## CH3O adsorbed on Ru(0001) precovered with 1.3 hfac per nm², 1.59 nm² cell, hfac: hexafluoroacetylacetonate
rev-vdW-DF2 results
d(O_ads–Ru_surf), shortest: 2.15 Å
internal C-H bond length of the adsorbate: 1.10 Å
internal C-O bond length of the adsorbate: 1.44 Å